r²SCAN on HSE06 geometries gives Co on Sn's site in rutile SnO2 [P42/mnm] (charge -1, spin 2, about D2h symmetry, nucleus: Sn with 6 O at 2.05 to 2.09 Å, 3.68 Å from the atom with the most spin, mean of 4 alike) (remark: the isotropic part lacks core polarization) an isotropic component of the tin-119 hyperfine tensor of -9.19 MHz and an anisotropic part (A∥ − a)/2 of the ¹¹⁹Sn hyperfine interaction of -1.50 MHz.